DFT results

trigonal O3Sb2 (space group P321) by r²SCAN+rVV10 => magnetic moment per atom 0.00 μB per atom
monoclinic Cl4CrNa2 (space group C2/c) by r²SCAN+U+rVV10 => magnetic moment per atom 0.00 μB per atom
hexagonal Gd2In (space group P63/mmc) by r2SCAN meta-GGA => magnetic moment per atom 5.11 μB per atom
monoclinic ClCuHgS (space group P2/m) by r²SCAN+rVV10 => magnetic moment per atom 0.00 μB per atom
NiMn2PN4 (space group Cm) by r2SCAN meta-GGA => magnetic moment per atom 0.00 μB per atom
tetragonal H8Rh3 (space group I4/mmm) by r2SCAN meta-GGA => magnetic moment per atom 0.00 μB per atom
monoclinic Mn3O8V2 (space group C2/m) by r2SCAN meta-GGA => magnetic moment per atom 1.15 μB per atom
ZrSeS (space group P3m1) by r²SCAN+D4 => magnetic moment per atom 0.00 μB per atom
tetragonal BeF4Mg2Te (space group I-42d) by DFT (PBE) => magnetic moment per atom 0.00 μB per atom
trigonal Cl4MgMn2Te (space group P-3m1) by r²SCAN+U+rVV10 => magnetic moment per atom 0.00 μB per atom
HfTiNi2Si2 (space group P21/m) by DFT (PBE) => magnetic moment per atom 0.00 μB per atom
monoclinic AlCl6KPd (space group P21/m) by r2SCAN meta-GGA => magnetic moment per atom 0.00 μB per atom
RaBa2FeO5 (space group I4/mcm) by r2SCAN meta-GGA => magnetic moment per atom 0.00 μB per atom
Ho2Pd2SbTe (space group P-4m2) by r2SCAN meta-GGA (remark: 4f moments left out) => magnetic moment per atom 0.00 μB per atom
triclinic BrRe3S4 (space group P-1) by DFT (PBE) => magnetic moment per atom 0.00 μB per atom
CuCrO2 (space group R-3m) by r²SCAN+U => magnetic moment per atom 0.00 μB per atom
cubic NiO6PoSr2 (space group Fm-3m) by HSE06 hybrid DFT => magnetic moment per atom 0.20 μB per atom
fluorite O2Pa by r2SCAN meta-GGA => magnetic moment per atom 0.00 μB per atom
trigonal Al4C7Si4 (space group P-3m1) by DFT (PBE) => magnetic moment per atom 0.00 μB per atom
cubic Ca2GaLi (space group Fm-3m) by r2SCAN meta-GGA => magnetic moment per atom 0.00 μB per atom
CoF4 (space group I41/a) by r²SCAN+U => magnetic moment per atom 0.60 μB per atom
monoclinic O5TiU (space group C2/c) by r²SCAN+rVV10 => magnetic moment per atom 0.00 μB per atom
ScNi3Be (space group Pm-3m) by r2SCAN meta-GGA => magnetic moment per atom 0.00 μB per atom
Cd2Ir2O7 pyrochlore by r2SCAN meta-GGA (remark: the magnetic order is undecided) => magnetic moment per atom 0.08 μB per atom